DFT results

Q: What does r2SCAN give for a (112) slab of Cu2Si2Sm (I4/mmm)?
A: The E_vac − EF is 4.3 eV.

Q: What does r2SCAN give for MgRhSn2 (Pnma)?
A: The cell volume per atom is 20 Å3/atom.

Q: What does the study of a defect in DD-RSH-CAM (with r²SCAN's lattice and size correction) give for the point defect v_S in AlLiS4Zn2 (Pc)?
A: The DD-RSH-CAM donor ionisation energy E_CBM − ED of the anion vacancy is 2.68 eV, the defect acceptor ionization energy EA − EV from DD-RSH-CAM is 4.09 eV and the deepest defect level from the nearest band edge (DD-RSH-CAM) is 2.31 eV.

Task: estimate the HSE06 result for AlFeGaSe4 (I-4).
Answer: computed electronic band gap 2.8 eV

Task: estimate the r2SCAN result for AlCoFe6Ti4 (P-3m1).
Answer: shear modulus of elasticity 82 GPa and modulus of elasticity in tension 205 GPa

Q: What does r2SCAN give for the neutral point defect v_In in In6Ni4Pt6Sb3TeZr10 (P1)?
A: The change in net spin moment caused by a single vacancy is 0.00 μ_B.

Task: estimate the PET-MAD, on structures that it relaxed and DFT didn't result for a (100) slab of trirutile-type MgO6Ta2 (remark: on (100), O next to Ta, H to O).
Answer: machine-learned force field (MLFF) energy of side-by-side H2O dissociation products at MLFF-optimized geometries -1.59 eV

Task: estimate the r2SCAN result for a (121) slab of CuMgZn (Imma).
Answer: surface energy per unit area 1.4 J m⁻²

Q: What does PBE0 give for Li4N6Si2Sr3 (C2/m)?
A: The cell volume per atom is 12 Å3/atom.

Q: What does r2SCAN give for As4InY3 (Pm-3m)?
A: The E_form is -1.3 eV/atom.

Q: What does HSE06 give for CuIn3Se5 (Pm)?
A: The computed electronic band gap is 1.0 eV.
In the lab, CuIn3Se5 (ordered vacancy compound) shows a band gap of 1.21 eV.

Q: What does r²SCAN+rVV10 give for ClF2In (Imma)?
A: The ρ is 4.65 g/cm³, the E_hull (compound itself excluded from the hull) is 57 meV per atom and the cohesive energy of the solid is 3.73 eV/atom.

Task: estimate the r²SCANh result for BaPbS4 (I4).
Answer: E_form -1.0 eV/atom

Task: estimate the r²SCAN+rVV10 result for the (110) surface of AgMg3Pd(PO4)3 (C2/c) (slab: large).
Answer: CO adsorption energy with the functional used in this calculation -1.12 eV

Q: What does r²SCAN+U give for CsNi12AlTi2O18 (C2/m)?
A: The highest magnetic moment on any atom is 1.66 μ_B, the saturation magnetization is 0.00 T and the FM stabilisation energy against the most favourable competing order is -60 meV per magnetic atom.

Q: What does r²SCAN+rVV10 give for a (100) slab of ordered CdTe0.5Se0.5 (P-4m2)?
A: The surface energy per unit area is 0.4 J m⁻².